{"compound": "Zr4GaGe7", "space_group": "I-4m2", "method": "DFT-r2SCAN", "interband ε2 (3 eV)": 22, "interband ε2 (5 eV)": 13}